Calculated properties

Compound; System; Functional; Remark; Thermochemical threshold energy at 0 K [eV]
gas-phase dissociative electron attachment e⁻ + MeOH → CH2OH + H⁻; parent molecule: methanol; CCSD(T)//ωB97X-D3(BJ); not checked against measurements; 3.35
gas-phase negative ion formation via e⁻ + SnFCl → SnCl⁻ + F; -; CCSD(T)//ωB97X-D3(BJ); not checked against measurements; 3.75
gas-phase dissociative ionization e⁻ + AlMe2(OH2) → AlMe(OH2)⁺ + CH3 + 2 e⁻; -; ωB97M-V//ωB97X-D3(BJ); not checked against measurements; 8.57
F⁺ + Mo + 2e⁻ channel in the electron ionization of gas-phase MoF; -; ωB97M-V//ωB97X-D3(BJ); not checked against measurements; 22.29
the gas-phase ion-pair formation e⁻ + TiCpCl → TiCl⁺ + Cp⁻ + e⁻; -; CCSD(T)//ωB97X-D3(BJ); not checked against measurements; 10.07
gas-phase dissociative ionization e⁻ + PdCp(allyl) → Pd(allyl) + Cp⁺ + 2 e⁻; -; ωB97M-V//ωB97X-D3(BJ); not checked against measurements; 11.36
gas-phase dissociative ionization e⁻ + CuH(hfac) → CuH + hfac⁺ (rearranged) + 2 e⁻; hfac: hexafluoroacetylacetonato; B2GP-PLYP-D3(BJ)//ωB97X-D3(BJ); not checked against measurements; 12.36
gas-phase dissociative electron attachment e⁻ + GeH3Et → GeH2Et⁻ + H; -; PBE0-D3(BJ)//ωB97X-D3(BJ); not checked against measurements; 2.07